Simulation summary

Formula, Case, Theory, Remark, Segregation energy from a substitutional site in bulk Ru (negative if bound) [eV]
hcp Ru Σ7 (21-30)[0001] symmetrical tilt grain boundary with Hf impurity, "segregation site: most open Ru, boundary area per solute atom = 0.61 nm²", r²SCAN, this method missed its lab check, -1.93